Computed values

DD-RSH-CAM gives chromium at the zinc position (Cr<sub>Zn</sub>) in zinc telluride (ZnTe) (remark: this charge state isn't settled) a distance from the Cr atom to its nearest neighbour, Te (charge +1) of 2.68 Å, a displacement of the Cr atom from the lattice site (charge +1) of 0.05 Å, a distance from the Cr atom to its nearest neighbour, Te (charge 0) of 2.69 Å and a displacement of the Cr atom from the lattice site (charge 0) of 0.02 Å.